First-principles data

We ran DFT-PBEsol on orthorhombic Al1 Ga1 Sc1 (space group Imma) and found that its theoretical band gap is 0.00 eV. We ran GFN1-xTB (tight binding) on monoclinic Al1 Ga3 In2 P6 (space group Pm) and found that its Hill-averaged shear modulus GH is 33.15 GPa, its aggregate Young's modulus Y (VRH) is 86.17 GPa, its highest phonon frequency at q = 0 for the cell used in the calculation is 394.4 cm⁻¹, its νH is 0.300, its hardness (Vickers, empirical estimate) is 5.006 GPa and its vL (polycrystal) is 5.466 km/s. When monoclinic S4 Se2 Sn2 Zr1 (space group Cm) is calculated with r2SCAN+rVV10, the theoretical band gap is 0.87 eV. When a (100)-oriented surface of orthorhombic ordered Ba₀.₅Ca₀.₅ZrO₃ (space group Imm2) (11.8-Å-thick slab) is calculated with DFT-PBE (remark: doubtful: the cells may differ in a second way, such as a distortion that only some of them made, so their differences needn't come from the stated change), the EA is 1.54 eV. We ran DFT-PBEsol on the P_{Al}⁰ defect in rhombohedral Al2 N1 P1 (space group R3̄m) (simulation box of 28 atoms) and found that its mean outward displacement of first-shell atoms from the defect site is 0.174 Å and its largest host-atom relaxation distance is 0.265 Å. When a (112̄0)-oriented surface of rhombohedral Na1 S2 Y1 (space group R3̄m) (8.0-Å-thick slab) is calculated with DFT-r2SCAN, the γ_surf is 0.92 J/m2. We ran DFT-PBE on the As_{P} defect in tetragonal I1 P1 Pd8 (space group P4̄) (1 in every 4 substituted) and found that its electronic DOS in a window of about ±0.4 eV centered on the Fermi energy is 0.530 states/eV per atom. We ran DFT-PBEsol on MoCoNiSi3 (space group R3m) and found that its volume per atom is 13.3 A^3/atom. When rhombohedral As1 Hg1 K4 P1 (space group R3m) is calculated with DFT-PBEsol, the unit-cell edge length a is 5.644 Å and the unit cell dimension c is 27.25 Å. When a nanosheet of ordered In₀.₅Ga₀.₅Te is calculated with DFT-PBEsol (remark: doubtful), the ionization potential is 5.27 eV. When Bi substituting for Te (next to 1 Cd and 3 Hg) in HgCd2STe2 (space group P3m1) (1 in 8) is calculated with HSEsol, the theoretical energy gap between occupied and unoccupied states is 0.000 eV. When a (100)-oriented surface of tetragonal Cr1 Nb1 O4 (space group I4̄m2) (7.7-Å-thick slab) is calculated with DFT (LDA), the magnetic moment is 0.50 μ_B/atom. We ran DFT-r2SCAN on the Nb_{Ta}⁰ defect (site 3 of 5) in monoclinic N6 Nb1 Ta5 (space group Pm) (simulation box of 24 atoms) and found that its mean outward displacement of first-shell atoms from the defect site is 0.013 Å and its largest host-atom relaxation distance is 0.016 Å. When NiCu6 (space group C2/m) is calculated with DFT-PBEsol (remark: doubtful: it includes the strain energy of another functional's geometry), the ΔEf is 0.01 eV per atom. When monoclinic La1 O3 Sc1 (space group P2₁/m) is calculated with RPBE (remark: doubtful: it includes the strain energy of another functional's geometry), the ΔEf is -3.38 eV per atom. When the (100) surface of SiGeO4 (space group P-421m) (8.7 Å film) is calculated with rigid-ion Morse (force field), the γ_surf is 1.86 J/m2.